Computed values

Ta2NbN3 in R32, #155 / DFT (LDA) / elastic constant C44: 259.8 GPa / Poisson's ratio (Hill average): 0.220 / longitudinal speed of sound in a polycrystal: 7.361 km/s / transverse speed of sound in a polycrystal: 4.410 km/s / elastic Debye temperature: 664.5 K
Mg2TiB6 in C2/m, on the lattice of Mg2MnB6 / DFT (r2SCAN) / density of states within about 0.2 eV of the Fermi level: 0.201 states/eV per atom